First-principles data

- Sr<sub>2</sub>IrCu<sub>3</sub>Ga<sub>4</sub> [P-4m2], neutral gallium self-interstitial (Ga<sub>i</sub>), 30-atom simulation cell: r2SCAN maximum host-atom displacement 1.188 Å
- Ga<sub>3</sub>NP<sub>2</sub> [I-4m2], neutral gallium self-interstitial (Ga<sub>i</sub>), 30-atom simulation cell: r2SCAN maximum host-atom displacement 1.202 Å
- ScIn<sub>2</sub>AlN<sub>4</sub> [R-3m], neutral oxygen in an interstitial position (O<sub>i</sub>), 32-atom simulation cell: r2SCAN maximum host-atom displacement 0.623 Å
- Sr2AgGe2 [C2/m], neutral Ge interstitial, 30-atom cell: PBEsol maximum host-atom displacement 0.455 Å
- CaLa<sub>3</sub>Te<sub>4</sub> [P6<sub>3</sub>/mmc], neutral lanthanum self-interstitial (La<sub>i</sub>), 64-atom simulation cell: r2SCAN maximum host-atom displacement 2.603 Å
- Ge4Si9C [Cm], neutral Ge vacancy (next to 1 Ge and 3 Si), 28-atom cell: PBEsol maximum host-atom displacement 1.835 Å
- Cu<sub>4</sub>GaP<sub>10</sub> [R3m], neutral copper self-interstitial (Cu<sub>i</sub>), 30-atom simulation cell: r2SCAN maximum host-atom displacement 0.126 Å
- CdHgZn<sub>6</sub>Se<sub>8</sub> [P-42m], neutral selenium self-interstitial (Se<sub>i</sub>), 32-atom simulation cell: r2SCAN maximum host-atom displacement 1.177 Å
- VWPt6 [P-6m2], neutral H interstitial, 24-atom cell: r2SCAN maximum host-atom displacement 0.091 Å
- monoclinic Rb<sub>2</sub>KYF<sub>6</sub>, neutral xenon in an interstitial position (Xe<sub>i</sub>), 40-atom simulation cell: HSE06 maximum host-atom displacement 2.093 Å
- Ag<sub>2</sub>Sn<sub>3</sub>GeTe<sub>6</sub> [P-1], neutral oxygen in an interstitial position (O<sub>i</sub>), 36-atom simulation cell: r2SCAN maximum host-atom displacement 0.682 Å
- Ba2CdTeO6 [Fm-3m], neutral O vacancy, 30-atom cell: r2SCAN maximum host-atom displacement 0.139 Å
- ordered GeS<sub>0.125</sub>Se<sub>0.875</sub> [Cm], neutral copper in an interstitial position (Cu<sub>i</sub>), 32-atom simulation cell: r²SCAN+rVV10 maximum host-atom displacement 0.735 Å
- InB4P5 [Cm], neutral P interstitial, 30-atom cell: r2SCAN maximum host-atom displacement 1.021 Å
- RuNaRb2F6 [Fm-3m], neutral interstitial Cu atom (Cu_i), periodic cell with 30 atoms: PBEsol maximum host-atom displacement 0.606 Å
- La<sub>2</sub>TaNbO<sub>8</sub> [C2], neutral tantalum self-interstitial (Ta<sub>i</sub>), 24-atom simulation cell: HSE06 maximum host-atom displacement 0.345 Å
- In2Ga2S5Se [C2], neutral S vacancy (site 2 of 3), 30-atom cell: r2SCAN maximum host-atom displacement 0.517 Å
- Ti<sub>5</sub>Ir<sub>3</sub> [P6<sub>3</sub>/mcm], neutral nitrogen in an interstitial position (N<sub>i</sub>), 32-atom simulation cell: r2SCAN maximum host-atom displacement 0.068 Å
- BaGdCl<sub>5</sub> [C2/c], neutral chlorine vacancy (V<sub>Cl</sub>) (site 1 of 3), 28-atom simulation cell: PBEsol maximum host-atom displacement 0.357 Å
- K<sub>3</sub>NiO<sub>2</sub> [P4<sub>2</sub>/mnm], neutral oxygen self-interstitial (O<sub>i</sub>), 24-atom simulation cell: r2SCAN maximum host-atom displacement 0.335 Å
- Ga<sub>7</sub>N<sub>3</sub>As<sub>4</sub> [R3], neutral gallium vacancy (V<sub>Ga</sub>) (site 3 of 3), 42-atom simulation cell: r2SCAN maximum host-atom displacement 0.907 Å
- La<sub>2</sub>AuGe [P2<sub>1</sub>/m], neutral argon in an interstitial position (Ar<sub>i</sub>), 32-atom simulation cell: r2SCAN maximum host-atom displacement 0.352 Å
- Ba<sub>2</sub>CuO<sub>4</sub> [I4/mmm], neutral hydrogen in an interstitial position (H<sub>i</sub>), 35-atom simulation cell: r2SCAN maximum host-atom displacement 0.193 Å
- Ti<sub>3</sub>Ta<sub>2</sub>Ge<sub>3</sub> [P6<sub>3</sub>/mcm], neutral carbon in an interstitial position (C<sub>i</sub>), 32-atom simulation cell: r2SCAN maximum host-atom displacement 0.197 Å